DFT results

compound & case & method & result \\
\hline
the transition state of the gas-phase protolysis GeH3OH + H2O → GeH2(OH)2 + H2 & singlet path & ωB97X-D3(BJ) & H-H distance (forming bond) 1.12 Å; H-H Mayer bond order (forming bond) 0.41 \\
the reactant complex of the gas-phase protolysis SiH2FN(CH3)2 + HF → SiHF2N(CH3)2 + H2 & singlet & ωB97X-D3(BJ) & H-H distance (bond that the reaction forms) 2.97 Å; H-H Mayer bond order (bond that the reaction forms) 0.00 \\
transition state for the gas-phase protolysis reaction GeH(NH$_{2}$)$_{3}$ + NH$_{3}$ → Ge(NH$_{2}$)$_{4}$ + H$_{2}$ & singlet path & ωB97X-D3(BJ) & H-H distance (forming bond) 1.19 Å; H-H Mayer bond order (forming bond) 0.47 \\
intermediate of the gas-phase oxidative addition MoHCp(CO)2 + H2 → MoH3Cp(CO)2 & singlet, with both the old and the new bonds & ωB97X-D3(BJ) & H-H distance (bond that the reaction breaks) 0.89 Å; H-H Mayer bond order (bond that the reaction breaks) 0.59; Mo-H distance (shorter bond that the reaction forms) 1.79 Å; Mo-H Mayer bond order (shorter bond that the reaction forms) 0.37; Mo-H distance (longer bond that the reaction forms) 1.81 Å; Mo-H Mayer bond order (longer bond that the reaction forms) 0.33 \\